First-principles data

Ba3PdSb2 (Pnma, #62), Mössbauer hyperfine parameters of 121Sb by r2SCAN+rVV10 -> mean isomer shift against InSb 1.20 mm/s
Sr5Si6 (Cmmm, #65) by DFT (r2SCAN) -> wavelength (dip in reflectance) 730 nm, reflectance (dip in reflectance) 26 %
YNiSiN (P4/nmm, #129) by DFT (r2SCAN) -> interband ε2 (3 eV) 9.2, interband ε2 (5 eV) 7.0
Ca11InSb9 (Iba2, #45) by r2SCAN+rVV10 -> gap slope with pressure -33.6 meV/GPa, calculated gap slope with log volume 1.38 eV, calculated least direct gap slope with log volume 1.14 eV, hydrostatic bulk modulus 41.0 GPa
CuHgH2F6 (P21/c, #14) by r2SCAN+U -> largest spin moment within a sphere 0.80 μB, mean spin splitting in the top 1 eV of filled states 0.032 eV, mean spin splitting in the bottom 1 eV of empty states 0.015 eV, best other order less best altermagnet 0.1 meV per magnetic atom
HfTiTa2B4 (Pmm2, #25) by DFT (r2SCAN) -> plasma frequency 4.09 eV, rms Fermi velocity 4.15 ×10⁵ m/s, resistivity times mean free path 13.9 ×10⁻¹⁶ Ω m², lowest plasma frequency 2.78 eV, highest plasma frequency 5.69 eV, resistivity times mean free path along best axis 7.13 ×10⁻¹⁶ Ω m²
Ba2PdIr3O12 (R-3m, #166) by DFT (r2SCAN) -> mean Bader basin volume (Ba) 26.6 Å³, mean Bader basin volume (Pd) 11.5 Å³, mean Bader basin volume (Ir) 11.0 Å³, mean Bader basin volume (O) 12.3 Å³
LaIn2Ge (P4mm, #99) by DFT (r2SCAN) -> interband ε2 (0.5 eV) 21, interband ε2 (0.75 eV) 27, interband ε2 (1 eV) 28, interband ε2 (1.25 eV) 28, interband ε2 (1.5 eV) 24, interband ε2 (2 eV) 26